First-principles data

Q: What does r2SCAN+rVV10 give for C5H9O4PS (Pna21)?
A: The O 2p electron count per atom (filled states) is 4.7, the centroid of the occupied O 2p PDOS (E_VBM = 0) is -3.97 eV, the S 3p electron count per atom (filled states) is 4.6 and the centroid of the occupied S 3p PDOS (E_VBM = 0) is -0.90 eV.

Q: What does r2SCAN+rVV10 give for La3Sb2Te (No. 71)?
A: The La 5d electron count per atom (filled states) is 2.0, the La 4f electron count per atom (filled states) is 0.2, the centre of gravity of the occupied La 4f states with respect to the Fermi energy is -2.00 eV, the Sb 5s electron count per atom (filled states) is 1.5, the centre of gravity of the occupied Sb 5s states with respect to the Fermi energy is -9.18 eV and the Sb 5p electron count per atom (filled states) is 3.7.

Q: What does DFT (r2SCAN) give for Sm2Ru2O7 (Fd-3m)?
A: The Sm 5d electron count per atom (filled states) is 1.2, the centroid of the occupied Sm 5d PDOS (E_VBM = 0) is -4.63 eV, the Ru 4d electron count per atom (filled states) is 5.9, the centroid of the occupied Ru 4d PDOS (E_VBM = 0) is -3.54 eV, the O 2p electron count per atom (filled states) is 4.9 and the centroid of the occupied O 2p PDOS (E_VBM = 0) is -4.20 eV.

Task: estimate the DFT (r2SCAN) result for Sc2CrZrS6 (No. 146).
Answer: Sc 3d electron count per atom (filled states) 1.6, Cr 3d electron count per atom (filled states) 4.7, centre of gravity of the occupied Cr 3d states with respect to the Fermi energy -2.73 eV, Zr 4d electron count per atom (filled states) 2.6, S 3p electron count per atom (filled states) 4.8 and centre of gravity of the occupied S 3p states with respect to the Fermi energy -3.87 eV

Task: estimate the DFT (r2SCAN) result for W3IrB3 (No. 63).
Answer: W 5d electron count per atom (filled states) 4.9, centre of gravity of the occupied W 5d states with respect to the Fermi energy -3.92 eV, Ir 5d electron count per atom (filled states) 7.8, centre of gravity of the occupied Ir 5d states with respect to the Fermi energy -4.41 eV, B 2p electron count per atom (filled states) 2.6 and centre of gravity of the occupied B 2p states with respect to the Fermi energy -5.80 eV

Q: What does DFT (r2SCAN) give for PuIrSn (P-62m)?
A: The Pu 6d electron count per atom (filled states) is 2.5, the centre of gravity of the occupied Pu 6d states with respect to the Fermi energy is -3.08 eV, the Pu 5f electron count per atom (filled states) is 5.3, the centre of gravity of the occupied Pu 5f states with respect to the Fermi energy is -1.19 eV, the Ir 5d electron count per atom (filled states) is 8.0 and the centre of gravity of the occupied Ir 5d states with respect to the Fermi energy is -2.66 eV.

Task: estimate the DFT (r2SCAN) result for ScZr2Fe9 (R-3m).
Answer: Sc 3d electron count per atom (filled states) 1.9, centre of gravity of the occupied Sc 3d states with respect to the Fermi energy -1.88 eV, Zr 4d electron count per atom (filled states) 3.2, centre of gravity of the occupied Zr 4d states with respect to the Fermi energy -2.24 eV, Fe 3d electron count per atom (filled states) 6.8 and centre of gravity of the occupied Fe 3d states with respect to the Fermi energy -2.37 eV

Task: estimate the DFT (r2SCAN) result for CaYZnIn (P4mm).
Answer: Y 4d electron count per atom (filled states) 2.4, centre of gravity of the occupied Y 4d states with respect to the Fermi energy -1.79 eV, Zn 3d electron count per atom (filled states) 10, centre of gravity of the occupied Zn 3d states with respect to the Fermi energy -7.24 eV, In 5s electron count per atom (filled states) 1.4 and centre of gravity of the occupied In 5s states with respect to the Fermi energy -5.43 eV

Task: estimate the r2SCAN+rVV10 result for CrTi4Te8 (C2/m).
Answer: Cr 3d electron count per atom (filled states) 4.9, centre of gravity of the occupied Cr 3d states with respect to the Fermi energy -2.29 eV, Ti 3d electron count per atom (filled states) 2.8, centre of gravity of the occupied Ti 3d states with respect to the Fermi energy -2.22 eV, Te 5s electron count per atom (filled states) 1.8 and centre of gravity of the occupied Te 5s states with respect to the Fermi energy -11.46 eV

Q: What does r2SCAN+rVV10 give for Al2Si2O5(OH)4 (No. 9)?
A: The Al 3p electron count per atom (filled states) is 0.7, the centroid of the occupied Al 3p PDOS (E_VBM = 0) is -3.75 eV, the H 1s electron count per atom (filled states) is 0.3, the centroid of the occupied H 1s PDOS (E_VBM = 0) is -5.50 eV, the Si 3p electron count per atom (filled states) is 0.9 and the centroid of the occupied Si 3p PDOS (E_VBM = 0) is -5.03 eV.

Task: estimate the DFT (r2SCAN) result for VIrPtZn (No. 99).
Answer: V 3d electron count per atom (filled states) 3.8, centre of gravity of the occupied V 3d states with respect to the Fermi energy -2.53 eV, Ir 5d electron count per atom (filled states) 8.1, centre of gravity of the occupied Ir 5d states with respect to the Fermi energy -3.37 eV, Pt 5d electron count per atom (filled states) 9.1 and centre of gravity of the occupied Pt 5d states with respect to the Fermi energy -3.90 eV

Q: What does DFT (r2SCAN) give for Rb4CdF6 (No. 167)?
A: The Rb 4p electron count per atom (filled states) is 6.0, the centroid of the occupied Rb 4p PDOS (E_VBM = 0) is -7.65 eV, the Cd 4d electron count per atom (filled states) is 9.9, the centroid of the occupied Cd 4d PDOS (E_VBM = 0) is -4.87 eV, the F 2p electron count per atom (filled states) is 5.8 and the centroid of the occupied F 2p PDOS (E_VBM = 0) is -1.03 eV.

Task: estimate the r2SCAN+rVV10 result for Ca5GaBi6 (No. 12).
Answer: Ga 4s electron count per atom (filled states) 1.8, centre of gravity of the occupied Ga 4s states with respect to the Fermi energy -5.24 eV, Ga 4p electron count per atom (filled states) 1.7, Bi 6s electron count per atom (filled states) 1.9, centre of gravity of the occupied Bi 6s states with respect to the Fermi energy -10.97 eV and Bi 6p electron count per atom (filled states) 4.0

Q: What does DFT (r2SCAN) give for MgRhAl4 (No. 51)?
A: The Rh 4d electron count per atom (filled states) is 8.6, the centre of gravity of the occupied Rh 4d states with respect to the Fermi energy is -3.49 eV, the Al 3p electron count per atom (filled states) is 2.3 and the centre of gravity of the occupied Al 3p states with respect to the Fermi energy is -3.63 eV.

Q: What does r2SCAN+U give for Na2Ni(CO3)(SO4) (No. 11)?
A: The Ni 3d electron count per atom (filled states) is 8.2, the centroid of the occupied Ni 3d PDOS (E_VBM = 0) is -3.03 eV, the C 2p electron count per atom (filled states) is 1.4, the centroid of the occupied C 2p PDOS (E_VBM = 0) is -5.97 eV, the S 3p electron count per atom (filled states) is 1.2 and the centroid of the occupied S 3p PDOS (E_VBM = 0) is -7.58 eV.

Q: What does DFT (r2SCAN) give for LaO2 (P-1)?
A: The La 5d electron count per atom (filled states) is 1.1, the centroid of the occupied La 5d PDOS (E_VBM = 0) is -1.69 eV, the La 4f electron count per atom (filled states) is 0.2, the centroid of the occupied La 4f PDOS (E_VBM = 0) is -0.91 eV, the O 2p electron count per atom (filled states) is 4.5 and the centroid of the occupied O 2p PDOS (E_VBM = 0) is -1.80 eV.

Task: estimate the r2SCAN+rVV10 result for Tl4InBr7 (No. 12).
Answer: Tl 6s electron count per atom (filled states) 2.0, centroid of the occupied Tl 6s PDOS (E_VBM = 0) -3.48 eV, Tl 6p electron count per atom (filled states) 0.8, In 5s electron count per atom (filled states) 0.9, centroid of the occupied In 5s PDOS (E_VBM = 0) -6.20 eV and In 5p electron count per atom (filled states) 1.5

Q: What does r2SCAN+rVV10 give for Fr2ZrTe3 (No. 63)?
A: The Zr 4d electron count per atom (filled states) is 2.8, the Te 5s electron count per atom (filled states) is 1.8, the centroid of the occupied Te 5s PDOS (E_VBM = 0) is -10.28 eV, the Te 5p electron count per atom (filled states) is 4.8 and the centroid of the occupied Te 5p PDOS (E_VBM = 0) is -1.70 eV.

Task: estimate the r2SCAN+rVV10 result for Pb4La2O7 (P-1).
Answer: La 4f electron count per atom (filled states) 0.2, centroid of the occupied La 4f PDOS (E_VBM = 0) -1.35 eV, O 2p electron count per atom (filled states) 4.8 and centroid of the occupied O 2p PDOS (E_VBM = 0) -1.86 eV

Q: What does DFT (r2SCAN) give for NiPt3 (Pmmm)?
A: The Ni 3d electron count per atom (filled states) is 8.7, the centre of gravity of the occupied Ni 3d states with respect to the Fermi energy is -2.09 eV, the Pt 5d electron count per atom (filled states) is 9.0 and the centre of gravity of the occupied Pt 5d states with respect to the Fermi energy is -3.54 eV.

Q: What does DFT (r2SCAN) give for Y2Ni3PtGa2 (P3m1)?
A: The Ga 4s electron count per atom (filled states) is 1.2, the centre of gravity of the occupied Ga 4s states with respect to the Fermi energy is -7.24 eV, the Ga 4p electron count per atom (filled states) is 2.5 and the centre of gravity of the occupied Ga 4p states with respect to the Fermi energy is -3.20 eV.

Task: estimate the DFT (r2SCAN) result for La9MgIn2 (No. 123).
Answer: La 5d electron count per atom (filled states) 2.3, centre of gravity of the occupied La 5d states with respect to the Fermi energy -0.97 eV, La 4f electron count per atom (filled states) 0.1, centre of gravity of the occupied La 4f states with respect to the Fermi energy -0.69 eV, In 5s electron count per atom (filled states) 1.2 and centre of gravity of the occupied In 5s states with respect to the Fermi energy -5.16 eV

Q: What does r2SCAN+rVV10 give for La4AsTe2Se (No. 10)?
A: The La 5d electron count per atom (filled states) is 2.1, the La 4f electron count per atom (filled states) is 0.2, the centre of gravity of the occupied La 4f states with respect to the Fermi energy is -2.23 eV, the As 4s electron count per atom (filled states) is 1.4, the centre of gravity of the occupied As 4s states with respect to the Fermi energy is -10.71 eV and the As 4p electron count per atom (filled states) is 3.7.

Task: estimate the DFT (r2SCAN) result for MnCoAl5 (No. 123).
Answer: Mn 3d electron count per atom (filled states) 5.8, centre of gravity of the occupied Mn 3d states with respect to the Fermi energy -3.06 eV, Co 3d electron count per atom (filled states) 8.2, centre of gravity of the occupied Co 3d states with respect to the Fermi energy -1.99 eV, Al 3p electron count per atom (filled states) 2.3 and centre of gravity of the occupied Al 3p states with respect to the Fermi energy -4.14 eV

Task: estimate the DFT (r2SCAN) result for Y2Cu2GeSi (No. 187).
Answer: Ge 4p electron count per atom (filled states) 3.5, centre of gravity of the occupied Ge 4p states with respect to the Fermi energy -2.72 eV, Si 3p electron count per atom (filled states) 3.5 and centre of gravity of the occupied Si 3p states with respect to the Fermi energy -2.70 eV

Task: estimate the DFT (r2SCAN) result for Mg5NiZn4 (No. 123).
Answer: Ni 3d electron count per atom (filled states) 9.1, centre of gravity of the occupied Ni 3d states with respect to the Fermi energy -1.57 eV, Zn 3d electron count per atom (filled states) 10 and centre of gravity of the occupied Zn 3d states with respect to the Fermi energy -7.72 eV

Task: estimate the r2SCAN+U result for CaBiFe2O6 (I4mm).
Answer: O 2p electron count per atom (filled states) 5.1 and centre of gravity of the occupied O 2p states with respect to the Fermi energy -2.83 eV

Q: What does DFT (r2SCAN) give for Pa2ZnAl3 (No. 194)?
A: The Pa 6d electron count per atom (filled states) is 3.3, the centre of gravity of the occupied Pa 6d states with respect to the Fermi energy is -2.55 eV, the Pa 5f electron count per atom (filled states) is 1.7, the centre of gravity of the occupied Pa 5f states with respect to the Fermi energy is -0.83 eV, the Zn 3d electron count per atom (filled states) is 9.9 and the centre of gravity of the occupied Zn 3d states with respect to the Fermi energy is -7.59 eV.

Q: What does DFT (r2SCAN) give for MoPdP2 (P63/mmc)?
A: The Mo 4d electron count per atom (filled states) is 5.4, the centre of gravity of the occupied Mo 4d states with respect to the Fermi energy is -3.60 eV, the Pd 4d electron count per atom (filled states) is 9.1, the centre of gravity of the occupied Pd 4d states with respect to the Fermi energy is -4.28 eV, the P 3p electron count per atom (filled states) is 3.5 and the centre of gravity of the occupied P 3p states with respect to the Fermi energy is -4.71 eV.

Q: What does DFT (r2SCAN) give for SrIr (No. 194)?
A: The Ir 5d electron count per atom (filled states) is 8.3 and the centre of gravity of the occupied Ir 5d states with respect to the Fermi energy is -2.38 eV.

Task: estimate the DFT (r2SCAN) result for La3Ni2Ga3 (No. 189).
Answer: Ga 4s electron count per atom (filled states) 1.2, centre of gravity of the occupied Ga 4s states with respect to the Fermi energy -5.99 eV, Ga 4p electron count per atom (filled states) 2.0 and centre of gravity of the occupied Ga 4p states with respect to the Fermi energy -1.96 eV

Q: What does DFT (r2SCAN) give for Pt14CuGa (No. 38)?
A: The Ga 4p electron count per atom (filled states) is 2.3 and the centre of gravity of the occupied Ga 4p states with respect to the Fermi energy is -4.90 eV.